Calculated properties

HSE06-D3(BJ)//r²SCAN+rVV10 run on (101)-oriented alpha-cristobalite SiO2 with a silanol number of 4.9 OH/nm2 (all single silanols), reaction O-SiH2(NHtBu)* + iPrOH → O-SiH2(OiPr)* + tBuNH2 (co-reactant's ligand exchange; following O-H* + SiH2(NHtBu)2 → O-SiH2(NHtBu)* + tBuNH2; the grafted Si is bonded to one O of the surface), cell area 1.63 nm² finished: calculated thin-slab band gap including surface states before the reaction = 6.12 eV, slab HOMO energy vs. vacuum before reaction = -7.12 eV, E_LUMO of the slab vs. vacuum (before the step) = -1.00 eV, calculated energy gap of the thin slab including surface states at the reaction's saddle point = 6.39 eV, calculated thin-slab band gap including surface states after the reaction and removal of any gaseous product = 7.35 eV, energy of the slab's highest occupied state with respect to vacuum after reaction and desorption of any gaseous byproduct = -8.20 eV
r²SCAN+rVV10 run on Ge(100)-(2×1), with one F on each dimer atom, etch step (*Ge)2(*GeF)GeF + HCl(g) → (*Ge)2GeClF + *GeHF (HCl breaking the Ge-Ge dimer bond), 1.28 nm² cell (remark: its k-points omit Γ, so the gap may be too wide) finished: calculated band gap of the thin slab before the reaction step, including surface states = 1.35 eV, calculated E_gap (thin slab, incl. surface states, TS) = 1.07 eV, calculated electronic band gap of the product-adsorbed thin slab, with surface states included = 1.38 eV